Simulation summary

Compound  Space group  Method  Formation energy per atom [eV atom⁻¹]
TaON  Pca2$_1$, orthorhombic  r2SCAN  -2.1
Ra-Pd-Hg compound Ra$_2$Pd$_2$Hg  Immm, orthorhombic  r2SCAN  -0.5
β-Cd$_3$TeO$_6$  -  r2SCAN+rVV10  -1.4
Th3Si5H  P-62m  r2SCAN  -0.7
HgGaSe  P3m1  r2SCAN  -0.4
Ti$_2$HgSi$_2$N$_5$  P-6m2, hexagonal  r2SCAN+rVV10  -1.3
Cs-Au-Pb compound Cs$_6$AuPb$_8$  R-3, rhombohedral  r2SCAN  -0.3
Tl$_2$U$_2$O$_7$ (thallium uranium oxide)  C2/m, monoclinic  r2SCAN  -2.6
Nb-Tc compound NbTc  P4/nmm, tetragonal  r2SCAN  -0.2
Sr-Ir-Pb compound SrIrPb$_3$  Pm-3m, cubic  r2SCAN  0.0
LiAsO$_2$  P2$_1$, monoclinic  r2SCAN  -1.6
Mo$_2$TaSbS$_6$  C2/m, monoclinic  optB86b-vdW  -0.9